Calculated properties

According to HSE06 hybrid DFT, Y3As2PO12 (C222) has a mean nearest-neighbour (NN) distance of arsenic for a coordination number of 4 of 1.679 Å.

At the r2SCAN meta-GGA level, BaVNiAsP (C2221) shows a mean nearest-neighbour (NN) distance of arsenic for a coordination number of 4 of 2.425 Å.

At the HSE06 hybrid DFT level, InAl3Sb3As (P1) shows a mean nearest-neighbour (NN) distance of arsenic for a coordination number of 4 of 2.564 Å.

At the r2SCAN meta-GGA level, Al2B6P2Sb5As (Cm) shows a mean nearest-neighbour (NN) distance of arsenic for a coordination number of 4 of 2.220 Å and a mean nearest-neighbour (NN) distance of antimony for a coordination number of 4 of 2.392 Å.

At the r2SCAN meta-GGA level, Cu4La2AsP3 (Amm2) shows a mean nearest-neighbour (NN) distance of arsenic for a coordination number of 4 of 2.469 Å.

According to HSE06 hybrid DFT, Ga6In2As3PSb4 (Fmm2) has a mean nearest-neighbour (NN) distance of arsenic for a coordination number of 4 of 2.575 Å.

According to r2SCAN meta-GGA, Be2Ge2PAs3 (C2) has a mean nearest-neighbour (NN) distance of arsenic for a coordination number of 4 of 2.343 Å.

At the DFT (PBEsol) level, Zn2Ge2Sb3As (C2) shows a mean nearest-neighbour (NN) distance of arsenic for a coordination number of 4 of 2.461 Å and a mean nearest-neighbour (NN) distance of antimony for a coordination number of 4 of 2.631 Å.

At the r2SCAN meta-GGA level, Ni4TiZrHfAs3P (Pm) shows a mean nearest-neighbour (NN) distance of arsenic for a coordination number of 4 of 2.399 Å and a mean nearest-neighbour (NN) distance of phosphorus for a coordination number of 4 of 2.323 Å.

At the r2SCAN meta-GGA level, La2Cu4AsP2 (C2221) shows a mean nearest-neighbour (NN) distance of arsenic for a coordination number of 4 of 2.552 Å.

According to r2SCAN meta-GGA, BiMg2Ba2AsH2 (P21/m) has a mean nearest-neighbour (NN) distance of arsenic for a coordination number of 4 of 2.707 Å.